r²SCAN molecular dynamics predicts that the recoil ejection of Cl from the surface of initially clean asymmetric-dimer Ge(100)-p(2×2) with Cl added to a coverage of 4.7 × 10¹⁴ atoms/cm² (outermost Cl atom with 1 Cl-Ge bond to the surface, recoil along the outward surface normal, 1.28 nm² cell, 0 K) (remark: not checked against measurements) has an outward kinetic energy of escaped chlorine (estimated, 4.054 eV recoil) of 0.11 eV and an outward kinetic energy of escaped chlorine (estimated, 5.256 eV recoil) of 1.46 eV.

r²SCAN molecular dynamics predicts that the recoil ejection of Cl from the surface of GaN(0001) with an Cl to top-Ga ratio of 3:4 (Cl atom 0.24 Å below the topmost atom, with 2 Cl-Ga bonds to the surface, recoil along the outward surface normal, 1.05 nm² cell, 0 K) (remark: not checked against measurements) has an outward kinetic energy of escaped chlorine (estimated, 4.939 eV recoil) of 0.29 eV and an outward kinetic energy of escaped chlorine (estimated, 6.403 eV recoil) of 1.76 eV.